Calculated properties

At the r2SCAN on HSE06 geometries level, the vacancy-In pair (Va_{N}–In_{Ga}) in GaN (charge +2, spin 1/2, about Cs symmetry, nucleus: Ga with 4 N at 1.92 to 1.95 Å, 3.22 Å from the atom with the most spin) (remark: rough, as it's sensitive to the k-mesh; the isotropic part lacks core polarization; in a test radical the isotropic part was over 25% off the all-electron value) shows a ⁶⁹Ga isotropic hyperfine coupling of 23.2 MHz and a dipolar hyperfine coupling T(⁶⁹Ga) (A∥ = A_iso + 2T) of 0.92 MHz.
At the PBEsol on HSE06 geometries level, a Mo-for-Ga substitution in beta-Ga2O3 (charge 0, spin 3/2, on the Ga site with 6 O at a mean 2.00 Å, about Cs symmetry, nucleus: Ga with 6 O at 1.93 to 2.08 Å, 3.09 Å from the atom with the most spin, mean of 2 alike) (remark: the isotropic part lacks core polarization) shows a ⁶⁹Ga isotropic hyperfine coupling of 79.9 MHz and a dipolar hyperfine coupling T(⁶⁹Ga) (A∥ = A_iso + 2T) of 0.88 MHz.